La2WO6 (C2/c, #15); r2SCAN shifted to the HSE06 gap; refractive index along the b axis at 589 nm: 2.07; refractive index n for 589 nm light polarised normal to (001): 2.09; a-axis refractive index at 589 nm: 2.14
Zr2Pd2AlBi (I-42d, #122); r2SCAN shifted to the HSE06 gap; real part of the refractive index at 589 nm with the electric field perpendicular to c: 5.26; refractive index n in the crystallographic c direction at λ = 589 nm: 5.64
Tl2MnSnSe4 (I-42m, #121); r2SCAN+rVV10 shifted to the HSE06 gap; real part of the refractive index at 589 nm with the electric field perpendicular to c: 3.55; refractive index n in the crystallographic c direction at λ = 589 nm: 3.80
BaGaGeH (P3m1, #156); r2SCAN shifted to the HSE06 gap; real part of the refractive index at 589 nm with the electric field perpendicular to c: 4.39; refractive index n in the crystallographic c direction at λ = 589 nm: 3.87
NH4NaS (R-3m, #166); r2SCAN+rVV10 shifted to the HSE06 gap; real part of the refractive index at 589 nm with the electric field perpendicular to c: 1.82; refractive index n in the crystallographic c direction at λ = 589 nm: 1.83
Ca2MgCl6 (C2/m, #12); r2SCAN+rVV10 shifted to the HSE06 gap; refractive index at 589 nm for light polarized at 34° to a: 1.68; refractive index along the b axis at 589 nm: 1.71; index of refraction at 589 nm for light polarized 44° from the c-axis: 1.72
Rb2DyYTe4 (P2/m, #10); r2SCAN+rVV10 shifted to the HSE06 gap; refractive index n for 589 nm light polarised normal to (001): 2.57; a-axis refractive index at 589 nm: 2.84; refractive index along the b axis at 589 nm: 2.84
Mn2HfSe6 (C2/m); r2SCAN+rVV10 shifted to the HSE06 gap; index of refraction at 589 nm for light polarized 31° from the c-axis: 3.72; refractive index at 589 nm for light polarized at 15° to a: 3.50; refractive index along the b axis at 589 nm: 3.85
Rb2AuNpO6 (I4/mmm); r2SCAN shifted to the HSE06 gap; real part of the refractive index at 589 nm with the electric field perpendicular to c: 2.74; refractive index n in the crystallographic c direction at λ = 589 nm: 2.00
Cs2RbTlO3 (C2/m, #12); r2SCAN+rVV10 shifted to the HSE06 gap; index of refraction at 589 nm for light polarized 37° from the c-axis: 1.90; refractive index at 589 nm for light polarized at 48° to a: 2.02; refractive index along the b axis at 589 nm: 2.03
ordered PbZr0.625Ti0.375O3 (Pm, #6); r2SCAN shifted to the HSE06 gap; index of refraction at 589 nm for light polarized 40° from the c-axis: 2.40; refractive index along the b axis at 589 nm: 2.43; refractive index at 589 nm for light polarized at 41° to a: 2.46
LaBi5O9 (Cm, #8); r2SCAN+rVV10 shifted to the HSE06 gap; a-axis refractive index at 589 nm: 2.54; refractive index n for 589 nm light polarised normal to (001): 2.62; refractive index along the b axis at 589 nm: 2.62
CaZnO2 (Pnma, #62); r2SCAN shifted to the HSE06 gap; a-axis refractive index at 589 nm: 1.97; refractive index along the b axis at 589 nm: 1.96; refractive index n in the crystallographic c direction at λ = 589 nm: 1.98
Tutton salt Tl2Mg(SO4)2·6H2O; r2SCAN shifted to the HSE06 gap + spin-orbit coupling; index of refraction at 589 nm for light polarized 49° from the c-axis: 1.64; refractive index along the b axis at 589 nm: 1.65; refractive index at 589 nm for light polarized at 33° to a: 1.65; vs observed: refractive index = 1.5836 (at 589 nm, middle principal value)
SrO3 (Aea2, #41); r2SCAN shifted to the HSE06 gap; a-axis refractive index at 589 nm: 1.68; refractive index along the b axis at 589 nm: 1.74; refractive index n in the crystallographic c direction at λ = 589 nm: 1.66
CsAl(NH2)4 (P4/n, #85); r2SCAN+rVV10 shifted to the HSE06 gap; real part of the refractive index at 589 nm with the electric field perpendicular to c: 1.69; refractive index n in the crystallographic c direction at λ = 589 nm: 1.66
LaZn2PN4 (I-42m); r2SCAN shifted to the HSE06 gap; real part of the refractive index at 589 nm with the electric field perpendicular to c: 2.49; refractive index n in the crystallographic c direction at λ = 589 nm: 2.39
NOCl (P21/c, #14); r2SCAN+rVV10 shifted to the HSE06 gap; refractive index at 589 nm for light polarized at 17° to a: 1.96; refractive index along the b axis at 589 nm: 2.40; index of refraction at 589 nm for light polarized 59° from the c-axis: 2.68
SrCuCr2O8 (P-1); r2SCAN shifted to the HSE06 gap; index of refraction at 589 nm for light polarized 36° from the c-axis: 2.15; refractive index at 589 nm for light polarized at 53° to a: 2.23; RI at 589 nm (vibration direction 22° from b): 2.28
CdSeO3 (Pnma); r2SCAN shifted to the HSE06 gap; a-axis refractive index at 589 nm: 1.92; refractive index along the b axis at 589 nm: 2.06; refractive index n in the crystallographic c direction at λ = 589 nm: 2.05
NaLiPaBr6 (P-31c, #163); r2SCAN+rVV10 shifted to the HSE06 gap; real part of the refractive index at 589 nm with the electric field perpendicular to c: 1.81; refractive index n in the crystallographic c direction at λ = 589 nm: 1.80
Lu2Ti4O11 (C2/c, #15); r2SCAN shifted to the HSE06 gap; refractive index at 589 nm for light polarized at 38° to a: 2.15; refractive index along the b axis at 589 nm: 2.26; index of refraction at 589 nm for light polarized 17° from the c-axis: 2.28
Cs2ReBr5F (I4mm, #107); r2SCAN+rVV10 shifted to the HSE06 gap; real part of the refractive index at 589 nm with the electric field perpendicular to c: 1.97; refractive index n in the crystallographic c direction at λ = 589 nm: 1.85
TlAgSe (Pnma); r2SCAN shifted to the HSE06 gap; a-axis refractive index at 589 nm: 4.73; refractive index along the b axis at 589 nm: 4.51; refractive index n in the crystallographic c direction at λ = 589 nm: 4.25
Sr2AlO3F (P4/nmm, #129); r2SCAN shifted to the HSE06 gap; real part of the refractive index at 589 nm with the electric field perpendicular to c: 1.74; refractive index n in the crystallographic c direction at λ = 589 nm: 1.76
ordered CaGe0.5Si0.5N2 (I-4, #82); r2SCAN shifted to the HSE06 gap; real part of the refractive index at 589 nm with the electric field perpendicular to c: 2.23; refractive index n in the crystallographic c direction at λ = 589 nm: 2.18
YAl2B28 (P1, #1); r2SCAN shifted to the HSE06 gap; refractive index at 589 nm for light polarized at 40° to a: 2.96; index of refraction at 589 nm for light polarized 24° from the c-axis: 3.15; RI at 589 nm (vibration direction 12° from b): 3.45
SrCuVO4(OH) (P212121, #19); r2SCAN shifted to the HSE06 gap; a-axis refractive index at 589 nm: 1.98; refractive index along the b axis at 589 nm: 1.92; refractive index n in the crystallographic c direction at λ = 589 nm: 1.92
MgSb2Se4 (Cmc21); r2SCAN+rVV10 shifted to the HSE06 gap; a-axis refractive index at 589 nm: 4.44; refractive index along the b axis at 589 nm: 3.91; refractive index n in the crystallographic c direction at λ = 589 nm: 3.71
TlV3O6(SeO3)2 (P63); r2SCAN+rVV10 shifted to the HSE06 gap; real part of the refractive index at 589 nm with the electric field perpendicular to c: 2.40; refractive index n in the crystallographic c direction at λ = 589 nm: 2.10
C4H9N7 (P21/m); r2SCAN+rVV10 shifted to the HSE06 gap; refractive index along the b axis at 589 nm: 1.51; index of refraction at 589 nm for light polarized 16° from the c-axis: 1.72; refractive index at 589 nm for light polarized at 22° to a: 1.78
NaLi2TiF8 (P2/m); r2SCAN shifted to the HSE06 gap; index of refraction at 589 nm for light polarized 39° from the c-axis: 1.46; refractive index along the b axis at 589 nm: 1.48; refractive index at 589 nm for light polarized at 39° to a: 1.62